CdZnTe2(11-20) slab (space group P3m1), film thickness 4.4 Å
functional: DFT (r2SCAN)
mean distance to the nearest neighbour: 2.621 Å
distance between the film's outermost nuclei: 2.920 Å
shortest distance between two atoms: 2.570 Å

PtSeTe(11-20) slab (space group P3m1), film thickness 9.8 Å
functional: DFT-PBEsol
mean distance to the nearest neighbour: 2.496 Å
distance between the film's outermost nuclei: 7.501 Å
shortest distance between two atoms: 2.428 Å

GaAlAsSb(11-20) slab (space group P3m1), film thickness 8.3 Å
functional: DFT (LDA)
mean distance to the nearest neighbour: 2.461 Å
distance between the film's outermost nuclei: 7.027 Å
shortest distance between two atoms: 2.397 Å

AlBN2 (space group Pmc21), (010) surface, 15.0 Å film
functional: DFT-PBEsol
mean distance to the nearest neighbour: 1.656 Å
distance between the film's outermost nuclei: 13.17 Å
shortest distance between two atoms: 1.557 Å

CoPt, (11-20)-oriented film, approx. thickness: 8 Å, orientation: {110} (parent cubic basis), substitution: Ir for outermost Co
functional: DFT-PBE
mean distance to the nearest neighbour: 2.581 Å
height between the outermost atoms: 6.886 Å
distance from a replaced site to the nearest atom of the rest of the film: 2.515 Å

Bi2O2Se(101) slab (space group I4/mmm), film thickness 11.1 Å
functional: DFT-PBEsol
mean distance to the nearest neighbour: 2.349 Å
distance between the film's outermost nuclei: 9.606 Å
shortest distance between two atoms: 2.155 Å

Janus SnSSe (space group P3m1), sheet, 1 layer
functional: PBE+D3(BJ)
mean distance to the nearest neighbour: 2.641 Å
height between the outermost atoms: 3.085 Å
lattice constant a: 3.745 Å

LiMgPtSn(110) slab (space group F-43m), film thickness 4.5 Å
functional: DFT-PBEsol
mean distance to the nearest neighbour: 2.679 Å
distance between the film's outermost nuclei: 2.652 Å
shortest distance between two atoms: 2.634 Å